Crystal; System; Theory; Remark; Arrhenius activation energy of desorption of the gaseous product (250 °C) [eV]; Log10 of the rate constant of desorption of the gaseous product in s⁻¹ (250 °C)
SiO2(101) (α-cristobalite, 4.9 Si-H/nm²); reaction Si-H* + RuCp2 → Si-Ru(C5H5)* + CpH (RuCp2 = bis(cyclopentadienyl)ruthenium), 1.63 nm² surface unit cell, gas-phase pressure of 10 Pa; transition-state theory on HSE06-D3(BJ)//r²SCAN+rVV10; not checked against measurements; 0.60; 11.2
chlorinated m-HfO2(-111) (2.3 terminal Cl/nm², 6.9 bridging Cl/nm²); reaction Mo(CO)6 → Mo(CO)5* + CO, 1.31 nm² surface unit cell, gas-phase pressure of 10 Pa; transition-state theory on HSE06-D3(BJ)//r²SCAN+rVV10; "not checked against measurements; includes the strain of a crowded layer"; 0.11; 12.5
clean, unfunctionalized surface of amorphous Al2O3; "reaction [C6H5N]H* + Ru(EtCp)2 → [C6H5N]Ru(EtCp)* + EtCpH (Ru(EtCp)2 = bis(ethylcyclopentadienyl)ruthenium) at a full inhibitor layer of aniline (bound by aniline → C6H6N* + H*; 2.7 per nm²), 1.11 nm² surface unit cell, gas-phase pressure of 10 Pa"; transition-state theory on ωB97M-V//r²SCAN+rVV10; "not checked against measurements; one patch of a glass that a learned potential made; the separated products may be too high; with estimated vibrations"; 0.80; 10.2
bare Mo(110) surface; "reaction [O]* + Mo(CO)6 → [O]Mo(CO)5* + CO at a full inhibitor layer of acetic acid (bound by AcOH → C2H3O* + O* + ½ H2; 3.9 per nm²), 1.54 nm² surface unit cell, gas-phase pressure of 10 Pa"; transition-state theory on optB88-vdW//r²SCAN+rVV10; "not checked against measurements; with estimated vibrations"; 0.97; 9.7